Crystal & Symmetry & Case & Theory & Remark & Result \\
\hline
Li$_{2}$CaGe(110) surface & Fm$\bar{3}$m, no. 225 & slab thickness = 13.9 Å & WC & - & DOS near E$_{F}$ (about ±0.2 eV) 0.107 states/eV per atom \\
Ta$_{3}$TeI$_{7}$ & P6$_{3}$mc, no. 186 & - & HSE06+D3(BJ) & - & computed minimum vertical band gap 1.227 eV \\
Cr4Ru & I4/m & (100) surface, 9.6 Å film & HSE12s & - & computed bandgap energy 0.00 eV \\
LaCoPdP$_{2}$ & - & slab cut parallel to the (110) plane, ~8 Å thick ({100} of the parent tetragonal lattice) & PBEsol & - & unit-cell edge length a 4.104 Å; unit cell dimension b 9.342 Å; average nearest-neighbor distance ⟨d$_{NN}$⟩ 2.415 Å; thickness between the outermost atoms 6.358 Å \\
Pu2Pt & Pnma & - & MACE-MPA-0 (machine-learned potential) & without LO-TO splitting & highest optical phonon frequency at Γ 103 cm⁻¹ \\
W$_{3}$S$_{4}$Te$_{2}$ & Cm, no. 8 & - & rev-vdW-DF2 & - & hole eff. mass (directional harmonic avg.) 0.824 m₀ \\
Ca$_{2}$AlO$_{4}$ & I4/mmm, no. 139 & - & HSE12s & - & DOS near E$_{F}$ (about ±0.4 eV) 0.585 states/eV per atom \\
LaAuAl6 & P4/mmm & - & LDA & doubtful: it includes the strain energy of another functional's geometry & E$_{f}$ -0.40 eV atom⁻¹ \\
Ag$_{5}$Te$_{2}$Se(010) surface & C2/c, no. 15 & slab thickness = 13.4 Å & HSE06 & - & computed bandgap energy 0.00 eV \\
Hg$_{3}$SSe$_{2}$ & Cc, no. 9 & - & SCAN+rVV10 & doubtful: it includes the strain energy of another functional's geometry & E$_{f}$ -0.18 eV atom⁻¹ \\
ordered Cd$_{0.6}$Hg$_{0.4}$Se & Imm2, no. 44 & substitutional Cl on the Se site (ClSe) (site 1 of 3), 4% Cl-doped & optPBE-vdW & - & computed highest occupied to lowest unoccupied eigenvalue gap 0.000 eV \\
bixbyite Y$_{2}$O$_{3}$ & - & substitutional Na on the Y site (NaY) (site 1 of 2), on 1 of 16 sublattice sites & rev-vdW-DF2 & doubtful: it includes the strain energy of another functional's geometry & ΔE$_{sub}$ 9.13 eV \\
GeFCl & P1, no. 1 & neutral vacant Cl site (VCl) (2-fold site), 36-atom cell, chemical potentials of the pure elements & rVV10 & - & defect formation enthalpy ΔH$_{f}$ 3.15 eV \\
ordered Sn$_{0.5}$Ge$_{0.1875}$Si$_{0.3125}$ & Pm, no. 6 & substitutional Bi on the Sn site (BiSn) (site 7 of 8), on 1 of 16 sublattice sites & r2SCAN & - & unit-cell edge length a 8.630 Å; unit cell dimension b 4.280 Å; c 12.78 Å; average nearest-neighbor distance at the 4-coordinate dopant site 2.850 Å; relative change in volume per atom 1.013 % \\
Cd$_{5}$HgS$_{4}$Se$_{2}$ & P3m1, no. 156 & substitutional Ag on the Hg site (AgHg), on 1 of 4 sublattice sites & r2SCAN & doubtful: the moment doesn't fit the electron count, so bands are partly filled on this k-mesh & total spin moment per cell 0.556 Bohr magnetons; maximum local spin moment 0.077 Bohr magnetons \\
ordered Cd$_{0.2}$Zn$_{0.8}$Se$_{0.4}$Te$_{0.6}$(11$\bar{2}$0) surface & R3m, no. 160 & slab thickness = 6.3 Å & LDA & - & computed minimum vertical band gap 1.678 eV \\
YAlGe & I4/mmm, no. 139 & neutral antisite Ge on the Al sublattice (GeAl), 30-atom host supercell & mTASK & - & DOS near E$_{F}$ (about ±0.4 eV) 0.324 states/eV per atom \\
AlMgZnSbO$_{6}$ & R3, no. 146 & - & PBEsol & - & computed bandgap energy 2.44 eV \\
Hf$_{3}$Ta$_{4}$NbC$_{8}$ & Cm, no. 8 & substitutional O on the C site (OC) (site 2 of 8), on 1 of 24 sublattice sites & HSE06 & - & ΔE$_{sub}$ -3.36 eV \\
HfTa3Mn8 & P3m1 & Co substituting for Mn (site 4 of 4), 4.17% Co & r2SCAN & doubtful & maximum local spin moment 2.758 Bohr magnetons \\
Sc6Au5Ag & Cmmm & - & r2SCAN & - & DOS near E$_{F}$ (about ±0.4 eV) 0.710 states/eV per atom \\
B2 TiRu & Pm-3m & Sn substituting for Ti, 1 in 16 & r2SCAN & - & unit-cell edge length a 3.076 Å; average nearest-neighbor distance at the 8-coordinate dopant site 2.714 Å; relative change in volume per atom 0.863 % \\
CaMoSiO5 & C2/c & - & r2SCAN & - & computed largest gap near E$_{F}$ 2.000 eV; computed highest occupied to lowest unoccupied eigenvalue gap 0.034 eV \\
CsBiO$_{2}$ & C2/c, no. 15 & neutral vacant Bi site (VBi), 32-atom cell, chemical potentials of the pure elements & LDA & doubtful: it includes the strain energy of another functional's geometry & defect formation enthalpy ΔH$_{f}$ 4.37 eV \\